Simulation summary

PBEsol ΔSCF on r2SCAN+rVV10 geometries gives a Si atom (in HISi; bonded to H and I, and to O and Ir of the surface) of reacted SiH2I2 (split into HISi (on Ir and O), OH (with O from the slab, with no bond to the surface) and I (on Ir)) on (2×2) phase of fcc-site O on Ir(111) at 1/4 ML coverage (adsorbed at a surface density of 0.98 × 10¹⁴ per cm²) (remark: not checked against measurements; other products may be lower) a core-level Si 2p3/2 binding-energy shift (relative to Si bonded to 2 H and 2 I in gaseous SiH2I2, after adding the adsorbate-free surface's work function) of -1.85 eV.

r2SCAN+rVV10 predicts that bis(ethylcyclopentadienyl)ruthenium adsorbed on a full inhibitor layer of butanethiol (bound by BuSH + OH* → C4H9S* + H2O; 5.6 per nm²), less one molecule per cell, on Cu2O(100) with 5.6 bridging OH per nm² (a model of copper's native oxide) (1.43 nm² cell) (remark: not checked against measurements) has a molecular adsorption energy (negative if bound) of -0.71 eV.

ωB97M-V/SMD//B3LYP-D4 predicts that the second transition state in the aqueous cleavage of the Si-N bond of Si(NH2)3-NH2 (a cluster model of silicon nitride) by OH⁻ with N(CH3)4⁺ (3 further explicit waters, etchant at 1 mol/L, its parts already together, associative path; at this point: H transfer) has a Si-N Wiberg bond order (bond to the leaving group) of 0.51, an intrinsic atomic orbital charge on the central Si of 1.70 e and an intrinsic atomic orbital charge on the leaving N of -0.91 e.

ωB97M-V/C-PCM//B3LYP-D4 gives the aqueous cleavage of the Si-O bond of Si(OH)3-OH by NH2OH (by its O) (3 further explicit waters, etchant at 1 mol/L, associative path) (remark: this method missed its lab check) a Gibbs energy barrier at 25 °C (largest rise from the reactants or any minimum reached first) of 77.7 kJ/mol and a log10 of the Eyring rate per bond in s⁻¹ (25 °C, 1 mol/L of etchant) of -0.8.

RPBE ΔSCF on r2SCAN+rVV10 geometries gives a Ta atom (bonded to 5 N) of intact adsorbed Ta(NMe2)5 on clean Si-Co-Si trilayer-terminated CoSi₂(111) (adsorbed at a surface density of 0.91 × 10¹⁴ per cm²) (remark: not checked against measurements; at best metastable, as a reacted form is lower; less sure for a transition metal in a compound) a core-level Ta 4f7/2 binding-energy shift (relative to Ta bonded to 5 N in gaseous Ta(NMe2)5, after adding the adsorbate-free surface's work function) of 0.65 eV.

DFT-LDA gives RP-phase Ca₂TiO₄ (-2% biaxially strained (001) film, orthorhombic Pbca, axes as in the undistorted Ruddlesden-Popper cell, a ≤ b) (remark: the same calculation in PBEsol on the r2SCAN+rVV10 structure missed its lab check) an optical permittivity along a of 5.24, an optical permittivity along b of 5.24 and an optical permittivity along c of 4.88.

HSE06-D3//r2SCAN+rVV10 gives Pt(MeCp)Me3 adsorbed on bare β-Ga2O3(010) (undissociated, 0.73 molecules/nm²) (remark: not checked against measurements; partly dissociated, with a bond stretched by over 18%; the surface is metastable, as it has a lower form) an adsorption energy (negative if bound) of -1.67 eV.

r2SCAN+rVV10 gives a parallel-aligned WSe₂ bilayer undergoing in-plane interlayer translation from AbA BcB to AbA CaC registry (anion sites in capitals, lowest plane first, at a biaxial strain of -1%) (remark: not checked against measurements) a lattice constant (fixed at the lone layer's with this strain) of 3.270 Å, a change in the electrostatic potential step (vacuum above minus below) of 87.4 mV, a switchable 2D polarization (half the magnitude of the change in the vertical dipole per area) of 0.387 pC/m, an interlayer binding energy of 21.53 meV/Å², a sliding barrier of 13.75 meV per unit cell and a sliding barrier per area of 1.485 meV/Å².

rev-vdW-DF2//r2SCAN+rVV10 gives the reaction [C5H9O2]* + Ru(EtCp)2 → EtCp* + [C5H9O2]Ru(EtCp) (Ru(EtCp)2 = bis(ethylcyclopentadienyl)ruthenium) at a full inhibitor layer of pivalic acid (bound by tBuCOOH + OH* → C5H9O2* + H2O; 0.7 per nm²) on methyl-functionalized amorphous SiO₂ (model of SiOCH) with 2.8 Si-CH₃/nm² and 1.4 OH/nm² (supercell area of 1.45 nm²) (remark: not checked against measurements; one patch of a glass that a learned potential made; the slab may have a lower form) a reaction energy (from the separated reactants to the separated products) of 2.74 eV.

r²SCAN gives the 12 non-hydroxyl O atoms (those within 4 Å of the defect) at interstitial H (charge +1; as a hydroxyl; nearest metals Zn at 2.3 Å, In at 2.4 Å, In at 2.5 Å, Zn at 2.6 Å and In at 3.0 Å) in In-Ga-Zn oxide (amorphous, 5:1:6 metal atomic ratio) (remark: not checked against measurements; a learned potential made the glass; without the cell's charged background, about 0.2 eV higher per unit of positive charge) a mean initial-state O 1s binding-energy shift (relative to the same atoms without the defect) of 0.12 eV.

rev-vdW-DF2 predicts that CH₃C(C)N on Al-terminated Al₃Ta(110) has a net Bader charge on the adsorbate of -2.88 e, a work function change on adsorption (one adsorbate per 1.4 nm²) of -0.23 eV and a highest harmonic wavenumber of the adsorbate of 3040 cm-1.

r²SCAN predicts that Si-terminated fluorite CoSi2(111) under a thin melt-quenched Si3N4 layer (coverage 48 atoms/nm², average of 2 configurations, as-cut spacing of 0.77 Å between the top substrate layer and the next (Co) layer, 147 Å² surface cell) (remark: a learned potential made the layer) has a mean Co-N bond length between added atoms and the substrate of 2.12 Å, a mean Co-Si bond length between added atoms and the substrate of 2.41 Å, a mean Si-N bond length between added atoms and the substrate of 1.79 Å and a mean Si-Si bond length between added atoms and the substrate of 2.48 Å.

HSE06 on r2SCAN geometries gives an O atom (bonded to 4 In; 3.33 Å from the defect) at an O vacancy (charge +2; the missing O was bonded to 4 In; nearest metals In at 2.2 Å, In at 2.2 Å, In at 2.7 Å, In at 3.4 Å and In at 3.7 Å) in In-Ga-Zn oxide (amorphous, 4:1:1 metal atomic ratio) (remark: such values missed their lab check; a learned potential made the glass; includes a lasting rearrangement of the glass) a quadrupole coupling C_Q of ¹⁷O of -2.41 MHz.

rev-vdW-DF2//r2SCAN+rVV10 gives initially bare Cu(111), after adsorbing 13.7 Cl per nm² (0.66 nm² cell) (remark: a rebuilt layer, which a real surface needn't reach; r2SCAN+rVV10 missed its lab check on level shifts) a work function of 6.18 eV and a change in work function from the unmodified surface of 1.12 eV.

ωB97M-V//ωB97X-D3(BJ) predicts that gaseous WF4Cl (name: chlorotetrafluorotungsten) has a W 5d share of the extra electron's orbital in the relaxed anion of 69 %, a F 2p share of the extra electron's orbital in the relaxed anion of 16 %, a Cl 3p share of the extra electron's orbital in the relaxed anion of 9 %, a share of the extra electron's orbital in the relaxed anion that lies outside the free atoms' occupied shells of 5 % and a root-mean-square radius of the extra electron's orbital in the relaxed anion of 1.5 Å.

GGA-PBEsol gives Ge at the Σ5 (310)[001] symmetric tilt grain boundary in bcc Mo (one solute atom per 0.78 nm²) (remark: only its sign in r2SCAN was checked against measurements) a Rice-Wang change in the work of separation per solute atom (negative if embrittling) (solute left where the cleavage finds it) of -1.50 eV.

ωB97M(2) with measured sublimation enthalpies and rev-vdW-DF2's formation energy of the solid predicts that the reaction Al(CH3CH(CH2)CH3)3(g) + Ti(N(CH3)2)3Cp(g) → TiAl(s) + 5 CH3C(CH2)CH3(g) + 3 HCN(g) + 7/2 H2(g) (remark: the same calculation in ωB97M-V missed its lab check) has a reaction enthalpy at 298 K of 6.51 eV.

HSE06 ΔSCF on r2SCAN+rVV10 geometries gives a surface Al atom (bonded to 5 O, and to O of the adsorbate; 2.0 Å below the adsorbate-free surface's top heavy atom) beside intact adsorbed EtOH on amorphous Al2O3 with 7.2 OH per nm² (coverage 0.90 per nm²) (remark: one small patch, and a learned potential made the glass; the surface is metastable, as it has a lower form) a core-level Al 2p3/2 binding-energy shift (relative to the substrate's own line) of 0.82 eV.

harmonic transition-state theory on RPBE//rev-vdW-DF2 predicts that the decomposition of adsorbed SiH₃N(CH₃)₂ to adsorbed N(CH₃)₂ and SiH₃ over Ni/Si-terminated NiSi(111) with 2.6 preadsorbed silicon atoms per square nanometer (A = 1.16 nm²) (remark: may be too fast, as any rise to the separated fragments isn't counted) has a log10 of the reaction probability per collision from the gas (300 °C) of -10.3.

CCSD(T)//PBE0-D3(BJ) predicts that the gas-phase reaction ZnCl(NEt2) → ZnCl + NEt2 (remark: not checked against measurements) has a bond dissociation enthalpy at 298 K of 314.7 kJ/mol.

harmonic transition-state theory on RPBE//rev-vdW-DF2 predicts that the reaction Ir(CH3C(O)CHC(CH2)O)(acac)2* → Ir(acac)2* + CH3C(O)CHC(CH2)O* on Al/Ir-terminated IrAl(110) (acac: acetylacetonate) (remark: the barrier may be far too high, as the path may not begin at the reactant's lowest pose; only an estimate, as no saddle converged) has a log10 of the forward rate constant in s⁻¹ (200 °C) of 13.0, a log10 of the forward rate constant in s⁻¹ (300 °C) of 13.1, a log10 of the forward rate constant in s⁻¹ (400 °C) of 13.1 and a log10 of the backward rate constant in s⁻¹ (300 °C, per site at unit coverages) of -0.6.

DD-PBE0 on HSE06 geometries predicts that the vacancy–H complex (V_C–Hᵢ) in 4H-SiC (No. 186) (4H polytype, charge 0, spin 1/2, on the quasi-cubic site of C, about Cs symmetry, nucleus: Si with 4 C at 1.88 to 1.91 Å, 6.25 Å from the atom with the most spin) has a net spin on the atom (in its Voronoi cell) of 0.013 electrons.

rev-vdW-DF2 gives the reaction Ru(acac)2(CO)2(g) + 18 H2O(g) → Ru(s) + 12 CO2(g) + 25 H2(g) (acac: acetylacetonate) (remark: this method missed its lab check, putting depositions too far uphill) an electronic reaction energy of 9.39 eV, a reaction free energy with each gas at 1 bar (200 °C) of -4.68 eV, a reaction free energy with each gas at 1 bar (300 °C) of -6.66 eV and a reaction free energy with each gas at 1 bar (400 °C) of -8.70 eV.

r2SCAN+rVV10 gives (0001)-oriented wurtzite-type AlN between B-terminated TiB₂(0001) electrodes at zero bias (tFE = 8 cation layers, TiB₂ (AlB₂ type) strained to match the FE, single domain, abrupt metal/FE interfaces) (remark: not checked against measurements) an out-of-plane zero-field polarization of the structure in the film's middle (counted from the layered hexagonal structure) of 138.3 μC/cm², an electric displacement field in the film's middle of 141.2 μC/cm², an out-of-plane strain in the film's middle (relative to the bulk at the same in-plane lattice) of 0.3 % and a mean out-of-plane polar cation-anion offset in the bulk of 0.59 Å.

r2SCAN+SOC gives Cu₆Sr₂P₅ (No. 139) (structure optimized with r2SCAN) a mean Fermi velocity of 5.75 ×10⁵ m/s.

r2SCAN+rVV10 on r2SCAN geometries gives an extra cobalt atom in fluorosilicate glass (SiOF) with F content of 7% (EF halfway between the valence and conduction band edges) (remark: not checked against measurements; the glass is a bond-switching model) a most stable charge state of 1 e.

RPBE gives the Si self-interstitial in Ru₂Si (No. 62) (remark: not checked against measurements) an effective formation energy (stoichiometric crystal at 300 °C) of 2.81 eV.

scalar-relativistic r2SCAN gives an isolated Ar⁰–Y⁰ atom pair (lowest electronic state located, positive if the negative end points away from Y) a dipole moment (3.25 Å apart) of -1.41 D and a dipole moment (3.5 Å apart) of -1.01 D.

LAK gives Si at Ti's lattice site in an m-HfO₂(001) stack between Ti₃AlC(001) electrodes (on a site coordinated to 4 Al + 1 C + 1 O in the electrode plane adjoining interface 1, at an areal concentration of 7.5×10¹³ cm⁻²) (remark: one site in one model; includes another atom's leaving its site) a Bader charge of the Si atom of -0.64 e.

optB88-vdW//rev-vdW-DF2 predicts that atomic P overlayer on the Al-Co co-terminated (110) face of CoAl (A = 0.91 nm²) (remark: not checked against measurements) has a mean formation energy per adsorbate (1.1 per nm², against PH3(g) and H2(g)) of -1.51 eV, a mean formation energy per adsorbate (4.4 per nm², against PH3(g) and H2(g)) of -1.49 eV, a mean formation energy per adsorbate (5.5 per nm², against PH3(g) and H2(g)) of -1.36 eV, a mean formation energy per adsorbate (6.6 per nm², against PH3(g) and H2(g)) of -1.28 eV, a mean formation energy per adsorbate (8.8 per nm², against PH3(g) and H2(g)) of -1.14 eV and a mean formation energy per adsorbate (11.0 per nm², against PH3(g) and H2(g)) of -1.01 eV.

HSE06 ΔSCF on r2SCAN+rVV10 geometries predicts that a C atom (bonded to 3 H and N; one of 2 alike) of intact adsorbed SiMe3(NMe2) on clean surface of InGaZnO₄ in the amorphous phase (adsorbed at a surface density of 0.86 × 10¹⁴ per cm²) (remark: its lab check passed, but had no case like this; one small patch, and a learned potential made the glass) has a core-level C 1s binding energy (from the vacuum level of the adsorbate-free surface, calibrated to one measured line) of 291.63 eV.

r2SCAN+rVV10 predicts that the reaction Ga(CH3)2* + F* + CH4(g) → Ga(CH3)3* + HF(g) at a top Ga atom (originally bonded to 6 F) on GaF3(01-12) at its sixfold site (2.01 nm² cell) (remark: not checked against measurements; a state may be metastable) has a reaction energy of the ligand's uptake of 1.76 eV.